DFT (LDA) run on Nb₃MoO₆ [R3, no. 146] (remark: doubtful: it includes the strain energy of another functional's geometry) finished: ΔEf = -2.53 eV/atom
MACE-MPA-0 (machine-learned potential) run on La₂CoCuSb₄ [P4̄m2, no. 115] finished: ΔEf = -0.68 eV/atom
MACE-MPA-0+D3(BJ) (machine-learned potential) run on ZnIn6SiN8 [Pm] finished: ΔEf = -0.16 eV/atom
WC run on ordered CsSn₀.₅Ge₀.₅I₃ [P4/m, no. 83] finished: ΔEf = -1.23 eV/atom